Calculated properties

nickel (Ni) (Fm-3m), adsorbed O* on the (111) facet, unreconstructed, with the A step (close-packed, with a square microfacet), on the vicinal (557) surface with terraces 12.0 Å wide, one O per 7.3 Å of step, with O at the step, bonded to 2 Ni of the step's edge by DFT-PBEsol → magnetic moment on the O atom 0.2 Bohr magnetons